Formula & Symmetry & Case & Method & E_surf [J/m²] \\
\hline
(10-11)-oriented rhombohedral Ni6Ta7 surface & No. 166 & 8.3 Å film & EAM (force field) & 2.21 \\